First-principles data

DFT (PBEsol) gives Na2PoI6 (I4/m) (remark: doubtful) a reciprocal of the direction-averaged inverse hole effective mass of 1.331 m0. r2SCAN meta-GGA predicts that MgZn3STeSe2 (Pmm2) (remark: doubtful) has a reciprocal of the direction-averaged inverse hole effective mass of 0.576 m0. r2SCAN+rVV10 gives Li₈Po₃Te (Pm-3m) a reciprocal of the direction-averaged inverse hole effective mass of 0.408 m0 and an E_mix (ref. Li₂Po and Li₂Te, both Fm-3m) of 0.656 meV/atom. r2SCAN meta-GGA gives Ti2N2O (I4/mmm) (remark: doubtful) a reciprocal of the direction-averaged inverse hole effective mass of 0.538 m0. HISS+SOC predicts that Ba₅Bi₂O₂ (P4/mmm) (remark: doubtful: the gap is so narrow that the bands may be inverted) has a reciprocal of the direction-averaged inverse hole effective mass of 0.135 m0. r2SCAN+rVV10 predicts that SrGe₂Br₅Cl (Cm) has a reciprocal of the direction-averaged inverse hole effective mass of 1.552 m0 and a maximum phonon frequency at Γ (simulation cell) of 192.3 cm⁻¹. rVV10 predicts that ScTeBr (C2/m) has a reciprocal of the direction-averaged inverse hole effective mass of 0.518 m0. DFT (PBEsol) gives ScGe₂TaO₆ (Amm2) a reciprocal of the direction-averaged inverse hole effective mass of 0.802 m0, an isotropic shear modulus μ (Hill approximation) of 35.69 GPa, a Young's modulus (Voigt–Reuss–Hill average) of 96.50 GPa, a Voigt-Reuss-Hill Poisson ratio ν_VRH of 0.352 and a longitudinal sound speed in the polycrystalline material of 5.154 km s⁻¹. TASK gives Ga₂In₂BN₅ (Imm2) a reciprocal of the direction-averaged inverse hole effective mass of 0.377 m0. r2SCAN meta-GGA gives Mg₆HgS₆Se (R3m) a reciprocal of the direction-averaged inverse hole effective mass of 0.528 m0. r2SCAN meta-GGA predicts that YHfSbO6 (P312) (remark: doubtful) has a reciprocal of the direction-averaged inverse hole effective mass of 2.906 m0. mTASK predicts that MgPbHg₂S₄ (Cm) has a reciprocal of the direction-averaged inverse hole effective mass of 0.960 m0. DFT-LDA gives Ca₃Ta₂O₈ (R-3m) (remark: doubtful) a reciprocal of the direction-averaged inverse hole effective mass of 2.574 m0. r2SCAN meta-GGA gives Li₃Lu₂ScTe₆ (P-31m) a reciprocal of the direction-averaged inverse hole effective mass of 0.307 m0, a maximum phonon frequency at Γ (simulation cell) of 279.9 cm⁻¹ and an E_mix (ref. LiLuTe₂ and LiScTe₂, both P-3m1) of 2.653 meV/atom. r2SCAN meta-GGA gives Mg₃Zn₂Se₅ (C2/m) a reciprocal of the direction-averaged inverse hole effective mass of 0.439 m0. DFT-LDA gives KAgSnCl₆ (P312) (remark: doubtful) a reciprocal of the direction-averaged inverse hole effective mass of 2.749 m0. DFT (PBEsol) predicts that MgZn₃Se₃Te (P3m1) has a reciprocal of the direction-averaged inverse hole effective mass of 0.267 m0, an isotropic shear modulus μ (Hill approximation) of 22.08 GPa, a Young's modulus (Voigt–Reuss–Hill average) of 58.46 GPa, a C11 of 86.95 GPa and a C12 of 42.32 GPa. rVV10 predicts that PCl₂Br (P1) has a reciprocal of the direction-averaged inverse hole effective mass of 0.669 m0. DFT (PBEsol) gives Sc2CaSnO6 (R3) a reciprocal of the direction-averaged inverse hole effective mass of 2.617 m0, an isotropic shear modulus μ (Hill approximation) of 70.66 GPa, a Young's modulus (Voigt–Reuss–Hill average) of 184.5 GPa, a C11 of 278.2 GPa and a C12 of 135.6 GPa. SCAN gives MgLa₂ZrO₆ (R-3) a reciprocal of the direction-averaged inverse hole effective mass of 1.148 m0. MGGAC gives K₂Li₂SSe (P4mm) (remark: doubtful) a reciprocal of the direction-averaged inverse hole effective mass of 1.177 m0. WC predicts that LiLuC₂O₆ (R-3) has a reciprocal of the direction-averaged inverse hole effective mass of 2.109 m0. DFT (PBEsol) gives B₂NP (P3m1) a reciprocal of the direction-averaged inverse hole effective mass of 0.325 m0. rVV10 gives W₂CrSe₄Te₂ (P3m1) (remark: not the ground state; doubtful) a reciprocal of the direction-averaged inverse hole effective mass of 1.566 m0.